compound & case & method & remark & dopant-induced shift in the vacuum-level step ΔE$_{vac}$ (P+ surface minus P− surface) [eV] \\
\hline
a free-standing (001) film of 6 cation layers cut from polar orthorhombic (Pca21) Hf0.5Zr0.5O2 & polar axis c, Hf and Zr in alternate planes, 1×2 cell, with 2 × (OH⁻ added on the positive face and H⁺ added on the negative face), doped with 1 La for Hf and 1 interstitial H per 53 Å² cell, dopants in the middle layers & LDA on r2SCAN+rVV10 geometries & not checked against measurements; includes a lasting rearrangement of the host; sensitive to the arrangement of H; its sign can depend on which middle layer the dopants took & -0.99 \\
vacuum-separated HfO$_2$ (001) slab containing 6 cation planes and constructed from the non-centrosymmetric orthorhombic structure (space group Pca2_1) & polar axis c, 1×2 cell, with 2 × (OH⁻ added on the positive face and H⁺ added on the negative face), doped with 2 Sc for Hf and 1 O vacancy per 52 Å² cell, dopants in the outermost cation layer at the polarization's positive face & r2SCAN+rVV10 & not checked against measurements; sensitive to the arrangement of H & -0.07 \\